r2SCAN gives Au2As3 (C2/m) a formation energy from the elements of -0.05 eV per atom.

r2SCAN+rVV10 predicts that CsWS<sub>3</sub> (021) (C2/m) (remark: perhaps lowered by a distortion) has a surface energy γ of 0.21 J m-2.

r2SCAN+rVV10 gives MgSc<sub>2</sub>HfTe<sub>6</sub> (P-31c) a formation energy from the elements of -1.21 eV per atom.

evGW0 from r2SCAN gives Ag<sub>2</sub>MgSiSe<sub>3</sub>S (Cm) an evGW0 direct band gap of 2.42 eV.

HSE06 predicts that Na7EuGa6AlGe5O24(BH4)2 (P1) has a computed E<sub>gap</sub> of 2.05 eV.

r2SCAN gives Li2SrSiO4 (P3121) a mean atomic volume of 11.3 Å3/atom.

r2SCAN+rVV10 predicts that GdSb8(BF3)2(BF4)5F38 (Cm) (remark: the magnetic order is undecided) has a total magnetic moment per atom of 0.09 μB/atom.

r2SCAN gives monoclinic Zn₂NHF₂ (Cc, No. 9) a crystallographic density D<sub>x</sub> of 3.89 g/cm3, a formation energy ΔE<sub>cp</sub> relative to the most competing phases of 51 meV per atom and a cohesive energy per atom of 3.36 eV per atom.

r2SCAN gives Y<sub>3</sub>Zr<sub>2</sub>Sn<sub>3</sub> (11-20) (P6<sub>3</sub>/mcm) a r2SCAN E<sub>ads</sub>(CH<sub>4</sub>, molecular) of -0.39 eV.

r2SCAN+rVV10 gives CrVO<sub>2</sub>F<sub>6</sub> (Cm) (remark: the magnetic order is undecided) a total magnetic moment per atom of 0.10 μB/atom.

r2SCANh gives Ag<sub>24</sub>PaO<sub>4</sub>(PO<sub>4</sub>)<sub>7</sub> (I23) a computed E<sub>gap</sub> of 1.71 eV.

r2SCAN predicts that HfWC<sub>2</sub> (R3m) has a bulk elastic modulus of 318 GPa.

r2SCAN gives TmAl<sub>2</sub>Ge<sub>2</sub> (01-11) (P-3m1) a vacuum work function of 3.49 eV.

r2SCAN predicts that Sr3NiCu2 (Cmcm) has a bulk elastic modulus of 29 GPa.

HSE06 gives Li<sub>2</sub>La<sub>6</sub>Y<sub>2</sub>Si<sub>6</sub>O<sub>24</sub>(O<sub>2</sub>) (P-1) a computed E<sub>gap</sub> of 4.99 eV.

the study of a defect (r2SCAN+rVV10, along one configuration coordinate) predicts that P on S's site in Li2Mg2Hg3Al2S9 (Cm) has a room-temperature linewidth of the acceptor emission band of 0.35 eV and a Huang–Rhys parameter S of the defect center of 11.8.

r2SCAN predicts that Ni<sub>10</sub>O<sub>9</sub> (R-3m) has a formation energy from the elements of -1.06 eV per atom.

HSE06 predicts that In<sub>3</sub>W<sub>4</sub>Se<sub>11</sub> (P3) has a computed minimum direct band gap of 0.69 eV and a computed electronic band gap E<sub>g</sub> with SOC included of 0.41 eV.

r2SCAN gives Ag<sub>3</sub>Al<sub>2</sub>C (10-12) (P6<sub>3</sub>/mmc) a vacuum work function of 4.08 eV.

r2SCAN predicts that Pd<sub>8</sub>AlSi<sub>3</sub> (Pm-3m) has a mean atomic volume of 15.4 Å3/atom.

r2SCAN gives Hf15MoC16 (Im-3m) a formation energy from the elements of -1.01 eV per atom.

r2SCAN predicts that MnZnSb (P2<sub>1</sub>/m) has a total magnetic moment per atom of 0.00 μB/atom.

r2SCAN predicts that barium aluminum niobate (P6<sub>3</sub>/mmc) has a crystallographic density D<sub>x</sub> of 6.22 g/cm3, a formation energy ΔE<sub>cp</sub> relative to the most competing phases of 23 meV per atom and a cohesive energy per atom of 6.33 eV per atom.

r2SCAN gives Cr<sub>4</sub>C<sub>3</sub>N (Fmm2) a G of 285 GPa and a tensile modulus of 681 GPa.